| Crystal | Symmetry | System | experiment | Functional | Work function [eV] |
|---|---|---|---|---|---|
| CrB-type NbB | Cmcm | (100) surface, 4.9 Å film | NbB (Cmcm): work function 3.61 eV (298 K) | HSE06 | 3.84 |
| C40 TaSi₂ | - | (112̄0) surface plane, film 5.6 angstroms in thickness | TaSi2 (P6222): work function 4.71 eV (298 K) | PBEsol | 4.26 |
| CaZnSn | P6₃mc, #186 | (101̄0) surface plane, film 4.0 angstroms in thickness | - | HSE06 | 3.38 |
| WRh3Al2 | P4/mmm | (101) surface, 11.0 Å film | - | HSEsol | 4.03 |